Crystal; System; Functional; Remark; Result
C segregant at the Al-terminated Mo(110)/α-Al2O3(0001) coincidence interface; solute at its lowest-energy site, one per 0.77 nm², with Al2O3 strained 2.4% and -3.9% to fit a 11:4 surface-cell match at 7.1° rotation; r2SCAN; an idealized interface, with no sites tried inside the Al2O3; "smallest C-Al spacing around the C solute 2.03 Å; smallest C-Mo spacing around the C solute 2.13 Å; smallest C-O spacing around the C solute 2.63 Å; atoms-in-molecules (AIM) charge of the C solute atom -1.76 e; Voronoi volume VV of solute C 11.2 Å3"
a free-standing (101) film of 8 cation layers cut from polar orthorhombic (Pca21) ZrO2; polar axis c, at -3% biaxial strain, with 1 × (OH⁻ added on the positive face and H⁺ added on the negative face) per 35 Å² cell; r2SCAN+rVV10; not checked against measurements; "layer-averaged cation Bader charge (cation layer 7, numbered from the positive face of the polarisation) 2.66 e; layer-averaged cation Bader charge (cation layer 8, numbered from the positive face of the polarisation) 2.61 e"